{"formula": "initially bare GaN(10-10), after adsorbing 4.1 H per nm²", "case": "0.99 nm² cell", "xc": "RPBE//r2SCAN+rVV10", "change in vacuum level on surface modification, aligned to the potential in the slab interior [eV]": -0.02}